Simulation summary

MACE-MPA-0 (machine-learned potential) run on YRh2Si2 [I4/mmm], at 6 GPa (remark: without LO-TO splitting) finished: top optical phonon = 458 cm-1
DFT-PBEsol run on Al2Mo [Fm-3m], on the lattice of Al2Cu (remark: without LO-TO splitting) finished: top optical phonon = 359 cm-1
SevenNet-l3i5 (machine-learned potential) run on Tl3Cu5O4 [C2] (remark: doubtful: it relaxed to a cell whose proportions differ from the given one's by over 8%; without LO-TO splitting) finished: top optical phonon = 600 cm-1
MACE-MPA-0 (machine-learned potential) run on SnTeO5 [Pnma] (remark: without LO-TO splitting) finished: top optical phonon = 852 cm-1
vdW-DF-cx run on MoSTe [R3m], +2.4% biaxial strain in the (0001) plane, other dimensions held (remark: without LO-TO splitting) finished: top optical phonon = 396 cm-1
DFT-PBEsol run on AlCu [P-6m2] (remark: without LO-TO splitting) finished: top optical phonon = 335 cm-1
RPBE+D3 run on LaLi2In [Fm-3m] (remark: without LO-TO splitting) finished: top optical phonon = 299 cm-1
PET-MAD-S 1.6 (machine-learned potential) run on LiAgCl3 [R3c] (remark: without LO-TO splitting) finished: top optical phonon = 248 cm-1
rigid-ion Morse (force field) run on MgZnO2 [R3m], +1.5% biaxial strain in the (0001) plane, other dimensions held (remark: without LO-TO splitting) finished: top optical phonon = 623 cm-1
DFT-PBE run on Li2CdSnGa2 [R3m] (remark: without LO-TO splitting) finished: top optical phonon = 286 cm-1
DFT-PBEsol run on BaCaTi2O6 [Imm2] (remark: without LO-TO splitting) finished: top optical phonon = 800 cm-1
DFT-PBEsol run on Rb2MgC2O6 [R-3m] (remark: without LO-TO splitting) finished: top optical phonon = 1418 cm-1